First-principles data

According to DFT (LDA), In1 Ni1 Sc2 in #123 (remark: doubtful: it includes the strain energy of another functional's geometry) has a formation energy per atom of -0.5 eV per atom.
According to EAM (force field), Al2 Co3 Cu1 in #156 (remark: doubtful: it relaxed to a cell whose proportions differ from the given one's by over 8%) has a lowest zone-center optical phonon frequency (negative if imaginary) of 44.66 cm⁻¹.